Calculated properties

Sr4Au5Ge3 [#8] was studied in DFT (PBEsol) (remark: doubtful: the average over energy may be far from the value at the Fermi level itself, and can even change the other way), where its density of states within about 0.4 eV of the Fermi level equals 0.343 states/eV per atom.
The (110) surface of Cs2AgIrCl6 [Fm-3m] (14.2 Å film) was studied in optB88-vdW, where its electron affinity equals 5.28 eV.
O substituting for C (site 4 of 5) in W2Mo2CrC5 [Amm2] (1 in 25) was studied in r2SCAN meta-GGA, where its lattice constant a equals 2.797 Å, its lattice constant b equals 2.878 Å, its lattice constant c equals 24.79 Å, its mean distance from the doped site to its 6 nearest neighbours equals 2.211 Å and its change in volume per atom equals -0.036 %.
A (001) slab of Ti3Cu2O [#213] (8.3 Å slab) was studied in MACE-MPA-0 (machine-learned potential), where its surface energy equals 1.92 J/m2.
Within r2SCAN meta-GGA, a Ga atom occupying an Al lattice site (site 2 of 3) in Pt2NiAl3 [#160] (with 4.76% gallium) is found to have a lattice constant a of 4.048 Å, a lattice constant c of 20.87 Å, a mean distance from the doped site to its 10 nearest neighbours of 2.764 Å and a change in volume per atom of 0.035 %.
Within HSE06 hybrid DFT, a Zn atom occupying a Ga lattice site in V6PtGa [#200] (sublattice concentration 1/4) is found to have a substitution energy of 1.08 eV.
Within vdW-DF-C09, a (100) slab of orthorhombic perovskite zinc metagermanate (5.1 Å slab) (remark: doubtful: it includes the strain energy of another functional's geometry) is found to have a surface energy of 1.54 J/m2.
A thin (100)-oriented layer of W3MoC4 (approximately 7 Å in thickness, {11-20}-oriented in the parent hexagonal frame, niobium in place of the outermost molybdenum) was studied in HSE06 hybrid DFT (remark: doubtful), where its density of states within about 0.2 eV of the Fermi level equals 0.323 states/eV per atom.
A neutral vacancy on the Cd sublattice (site 1 of 2) in MgCd2Zn3S6 [#156] (48 atoms/cell) was studied in AM05, where its theoretical widest gap near the Fermi level equals 1.756 eV and its theoretical gap between filled and empty levels equals 0.000 eV.
A neutral vacancy on the O sublattice (next to 2 Bi) in Ba3FeBi2O9 [#164] (30 atoms/cell) was studied in r2SCAN meta-GGA, where its density of states within about 0.4 eV of the Fermi level equals 0.106 states/eV per atom, its spin polarisation near the Fermi level equals 35.57 %, its net spin moment of the cell equals 8.049 μB and its largest spin moment on one atom equals 3.537 μB.
Within r2SCAN meta-GGA, BaSr4Ca [#38] is found to have a longitudinal speed of sound in a polycrystal of 2.725 km/s, a transverse speed of sound in a polycrystal of 1.506 km/s and an elastic Debye temperature of 130.6 K.
A sheet of TaBSe [R-3m] (2 layers) was studied in rev-vdW-DF2 (remark: doubtful), where its work function equals 4.85 eV.
A neutral vacancy on the Al sublattice in SrYAl4 [#216] (24-atom cell, μi = μi(pure element)) was studied in PET-OMAD-S (machine-learned potential), where its defect formation energy equals 1.63 eV.
A neutral vacancy on the Ca sublattice (13-fold site) in Ca9In4N [#2] (28 atoms/cell) was studied in HSE06 hybrid DFT, where its density of states within about 0.4 eV of the Fermi level equals 0.502 states/eV per atom.
The neutral O interstitial in ZnZr [#221] (32-site supercell, μ_Zr at the Zr-rich limit) was studied in MACE-MPA-0 (machine-learned potential), where its defect formation energy equals -3.46 eV.
Within HSE06 hybrid DFT, the (010) surface of LaYPt2 [Amm2] (3.8 Å film) (remark: doubtful: it includes the strain energy of another functional's geometry) is found to have a surface energy of 1.06 J/m2.
FrScSe2 [#194] was studied in HSE06 hybrid DFT, where its theoretical widest gap near the Fermi level equals 2.252 eV and its theoretical gap between filled and empty levels equals 2.252 eV.
Within MS0, an Ir atom occupying a Ta lattice site in Ta2AlC MAX phase (sublattice concentration 1/16) (remark: doubtful: it includes the strain energy of another functional's geometry) is found to have a substitution energy of 2.24 eV.
A sheet of AgInP2Se6 [P-31c] (2 layers) was studied in HSE06+D3, where its theoretical band gap equals 1.76 eV.
Within DFT (PBEsol), a (110) slab of La4YIn5 [#123] (8.1 Å slab) (remark: doubtful: the cell's symmetry or starting geometry may have kept it from a lower structure) is found to have a work function of 3.40 eV.
The (11-20) surface of Ag3Al [R-3m] (4.3 Å film) was studied in DFT-LDA, where its density of states within about 0.2 eV of the Fermi level equals 0.446 states/eV per atom.
A neutral vacancy on the Nb sublattice in NaLiNb2Se4 [#164] (32 atoms/cell) was studied in r2SCAN meta-GGA, where its mean outward shift of the defect site's first shell of neighbours equals 0.008 Å and its largest shift of a host atom equals 0.155 Å.
Within r2SCAN meta-GGA, an Al atom occupying a Zn lattice site (site 1 of 3) in Sr4Zn3Si [#25] (sublattice concentration 1/12) is found to have a lattice constant a of 4.408 Å, a lattice constant b of 4.683 Å, a lattice constant c of 11.95 Å, a mean distance from the doped site to its 2 nearest neighbours of 2.574 Å and a change in volume per atom of 0.570 %.
A (100) slab of SrCa2Ga2 [#139] (14.5 Å slab) was studied in HSE06 hybrid DFT (remark: doubtful: it includes the strain energy of another functional's geometry), where its surface energy equals 0.53 J/m2.